{"formula": "TiZrSr₂O₆", "sg": "Pmm2, no. 25", "xc": "GGA-PBEsol", "remark": "doubtful: it includes the strain energy of another functional's geometry", "heat of formation [eV per atom]": -3.26}
{"formula": "InGaSb2", "sg": "I-42d", "xc": "GGA-PBEsol", "heat of formation [eV per atom]": -0.09}
{"formula": "ZnCu₅", "sg": "P3̄m1, no. 164", "xc": "GGA-PBE", "remark": "doubtful: it includes the strain energy of another functional's geometry", "heat of formation [eV per atom]": 0.00}
{"formula": "VS2", "sg": "P-3m1", "case": "sheet, 1 layer", "xc": "SevenNet-l3i5 (machine-learned potential)", "remark": "doubtful: it includes the strain energy of another functional's geometry", "heat of formation [eV per atom]": -0.85}
{"formula": "potassium tetrafluoroaluminate", "sg": "I4̄m2, no. 119", "xc": "r²SCAN+rVV10", "heat of formation [eV per atom]": -3.54}
{"formula": "MgSn4GeO6", "sg": "Pmm2", "xc": "rev-vdW-DF2", "remark": "doubtful: it includes the strain energy of another functional's geometry", "heat of formation [eV per atom]": -1.59}
{"formula": "HfSn3Se3S5", "sg": "Cm", "xc": "GGA-PBE", "remark": "doubtful: it includes the strain energy of another functional's geometry", "heat of formation [eV per atom]": -0.57}
{"formula": "orthorhombic ZnGeN2", "sg": "Pna21", "xc": "GGA-PBEsol", "remark": "doubtful: it includes the strain energy of another functional's geometry", "heat of formation [eV per atom]": -0.29}